DFT results

MgNi₂O₄ (magnesium nickel oxide) in C2/m, neutral oxygen vacancy defect (VO) (site 2 of 3), 28-atom cell
functional: PBEsol
average DOS within approximately ±0.4 eV of the Fermi level: 0.425 states/eV per atom
spin polarisation near the Fermi level: 50.55 %
cell spin magnetic moment: 7.571 Bohr magnetons
maximum site-projected spin moment: 1.222 Bohr magnetons

Ti₃Nb₂C₄ (titanium niobium carbide) in C2/m
functional: HSE06
average DOS within approximately ±0.4 eV of the Fermi level: 0.276 states/eV per atom

V₃Se₄ (vanadium selenide) in P6₃/m
functional: PBEsol
average DOS within approximately ±0.4 eV of the Fermi level: 0.626 states/eV per atom

intermetallic TaIr₂Cu in P4/mmm, neutral copper vacancy defect (VCu), 32-atom cell
functional: HSE06
average DOS within approximately ±0.4 eV of the Fermi level: 0.159 states/eV per atom

B2 Ge1 Ta5 in I4/mcm, aluminum dopant on a boron site (AlB), 25% Al
functional: r²SCAN+D3(BJ)-ATM
average DOS within approximately ±0.4 eV of the Fermi level: 0.356 states/eV per atom

In3Te4 in R-3m, Ir substituting for In (site 2 of 2), 1 in 12
functional: r²SCAN+SOC
average DOS within approximately ±0.4 eV of the Fermi level: 0.214 states/eV per atom

intermetallic ScAu₂Zn in Fm3̄m
functional: PBEsol
average DOS within approximately ±0.4 eV of the Fermi level: 0.478 states/eV per atom

intermetallic Mg₄La₂IrCu in Amm2
functional: TM
average DOS within approximately ±0.4 eV of the Fermi level: 0.603 states/eV per atom